| compound | space group | system | functional | remark | Marcus hole-capture barrier, q = +1 [eV] |
|---|---|---|---|---|---|
| monoclinic HfO2 | P21/c | interstitial Ir, net spin 1 μB at charge +2 and 0 μB at charge +1 | HSE06 | the host also self-traps holes; such barriers missed their lab check, and real ones can be far lower | 0.50 |